First-principles data

| crystal | space group | case | theory | Λ$_{median}$ of heat-carrying phonons [nm] | median group speed of heat-conducting phonon modes [km/s] | median lifetime of the phonons responsible for heat conduction [ps] |
|---|---|---|---|---|---|---|
| WOCl$_4$ (tungsten oxytetrachloride) | #79 | absolute temperature 300 K | r²SCAN+rVV10 | 8.2 | 2.0 | 3.4 |
| Ba5Ru2O9Br2 | P63/mmc | at 600 K | r²SCAN | 5.8 | 2.0 | 3.2 |
| RbY$_2$CuS$_4$ | #63 | absolute temperature 600 K | r²SCAN | 18 | 2.5 | 6.3 |
| defect chalcopyrite CdAl2Te4 | I-4 | at 300 K | r²SCAN+rVV10 | 82 | 1.7 | 41 |
| ordered BaTe$_{0.75}$Se$_{0.25}$ | #65 | absolute temperature 600 K | r²SCAN+rVV10 | 15 | 1.6 | 7.7 |
| SrAg$_6$O$_4$ | #52 | absolute temperature 300 K | r²SCAN | 6.0 | 1.2 | 5.0 |
| ZnGaAlTe$_4$ | #82 | absolute temperature 300 K | r²SCAN+rVV10 | 100 | 1.9 | 48 |
| ordered AgGa$_{0.5}$Al$_{0.5}$O$_2$ | #164 | absolute temperature 600 K | r²SCAN | 16 | 4.0 | 4.2 |
| MoSeS (molybdenum sulfide selenide) | #187 | absolute temperature 600 K | r²SCAN+rVV10 | 67 | 3.3 | 15 |
| Sm2O3 | P-3m1 | at 300 K | r²SCAN | 16 | 3.1 | 5.5 |
| Sr$_3$AlSb$_3$ | #64 | absolute temperature 300 K | r²SCAN+rVV10 | 31 | 1.9 | 14 |
| NaSr$_2$PuO$_6$ | #14 | absolute temperature 300 K | r²SCAN | 18 | 2.4 | 8.0 |
| Ba3FeRu2O9 | P63/mmc | at 300 K | r²SCAN+U | 27 | 2.7 | 9.1 |
| CsYZnSe$_3$ | #63 | absolute temperature 300 K | r²SCAN+rVV10 | 13 | 1.5 | 8.8 |
| Rb$_3$BAs$_2$ | #15 | absolute temperature 300 K | r²SCAN+rVV10 | 10 | 1.6 | 5.7 |
| MgBeO2 | Pna21 | at 300 K | r²SCAN | 68 | 4.8 | 12 |